LDA on r²SCAN+rVV10 geometries predicts that a free-standing (110) film of 5 cation layers cut from polar orthorhombic (Pmn21) HfO2 (indexed on a 3.4 × 5.1 × 3.8 Å cell, at -3% biaxial strain, bare) (remark: not checked against measurements) has a surface energy γ (mean of both faces, relative to the equally strained crystal) of 1.37 J/m², an energy relative to the unstrained bulk monoclinic (P21/c) phase of 517.3 meV per cation, an energy of the equally strained parent crystal relative to the unstrained bulk monoclinic (P21/c) phase of 141.3 meV per cation and a size of the vacuum-level shift from one face to the other of 0.00 eV.
r²SCAN on r²SCAN+rVV10 geometries gives a slab model of the orthorhombic Pca21 ZrO2 (110) surface (free-standing, 8 cation layers) (polar c axis, coverage of 3 HCl per 37 Å² on each face) (remark: not checked against measurements) a surface energy γ (mean of both faces, relative to the crystal and free HCl at 0 K) of -0.36 J/m², an excess energy over the bulk monoclinic (P21/c) polymorph and free HCl molecules at 0 K of -55.7 meV per cation, a parent bulk phase energy with the monoclinic (P21/c) bulk set to zero of 50.0 meV per cation and an energy of adsorption on the initially bare film, per HCl (negative when energetically favoured) of -1.561 eV.
LDA on r²SCAN+rVV10 geometries gives a slab model of the orthorhombic Pca21 Hf0.5Zr0.5O2 (101) surface (free-standing, 4 cation layers) (polar along c, Hf and Zr ordered in alternate layers, positive face carrying 1 extra OH⁻ and negative face 1 extra H⁺ per 37 Å²) (remark: not checked against measurements) a surface energy γ (mean of both faces, relative to the crystal and free H2O at 0 K) of 1.34 J/m², an excess energy over the bulk monoclinic (P21/c) polymorph and free H2O molecules at 0 K of 813.6 meV per cation, a parent bulk phase energy with the monoclinic (P21/c) bulk set to zero of 43.3 meV per cation and a H2O uptake energy of the bare film, normalised to the number of charge pairs placed on its faces (negative if favourable) of -2.642 eV.
r²SCAN+rVV10 predicts that an unsupported 10-cation-layer slab model of the rutile (P42/mnm) TiO2 (101) surface (clean surface) (remark: not checked against measurements) has a surface energy γ (mean of both faces) of 1.47 J/m² and a size of the vacuum-level shift from one face to the other of 0.00 eV.
r²SCAN+rVV10 on rescaled PBEsol geometries gives the (221) surface of Al3Sc (L12 structure, unreconstructed, vicinal to (111), second lowest-energy edge termination in PBEsol at midway chemical potentials, whose least coordinated atom is Al with 7 neighbours, with 0.33 fewer Sc atoms per period than the crystal and its terraces would have) (remark: not checked against measurements) a surface energy γ (chemical potentials midway between the pure elements' limits) of 1.68 J/m².